trigonal Cu₂FeAlO₄ (space group P-3m1), (10-10) surface plane, film thickness 9.8 Å
functional: DFT (r2SCAN)
highest spin moment of any atom: 3.986 μB

rhombohedral Sc₂TeSe (space group R3m), I replacing Te (I_{Te}), doped with 7.69% iodine
functional: DFT (r2SCAN)
DOS within ~0.4 eV of EF: 0.510 states/eV per atom

orthorhombic HfZr₂TiO₈ (space group C222)
functional: SCAN
remark: doubtful: it includes the strain energy of another functional's geometry
formation enthalpy: -3.71 eV per atom

orthorhombic PtPd₅GeSi₂ (space group Amm2), (010) surface plane, film thickness 16.7 Å
functional: HSE12s
DOS within ~0.2 eV of EF: 0.162 states/eV per atom

HfZr3Zn8 (space group P3m1), neutral Zn vacancy (site 1 of 4), 36-atom cell, from the pure elements
functional: r2SCAN+SOC
formation enthalpy: 2.18 eV

tetragonal Li₂TlI₃ (space group P-4m2)
functional: DFT (r2SCAN)
average volume per atom: 34.7 Å^3/atom

cubic BaSrTiRuO₆ (space group F-43m)
functional: AM05
DOS within ~0.4 eV of EF: 0.335 states/eV per atom
spin polarization near the Fermi level: -23.55 %
highest spin moment of any atom: 1.285 μB

tetragonal MgRh₂In (space group P4/mmm), neutral Mg vacancy (V_{Mg}), pure-element reservoirs, 32-atom supercell
functional: r2SCAN+SOC
remark: doubtful: it includes the strain energy of another functional's geometry
formation enthalpy: 3.53 eV